Calculated properties

ScAl(BO3)2(10-14) surface in R-3, O termination above O and B, from the bulk band edges by r2SCAN => electron affinity 2.91 eV
BaGa2Ge2O8 in P2_1/c, Ga on the Ge site, 4e (0.06, 0.08, 0.74) by r2SCAN with HSE06 band edges (remark: further charges may be stable) => trap level E_t − E_v (0/1−) 2.12 eV, trap depth E_c − E_t (0/1−) 3.20 eV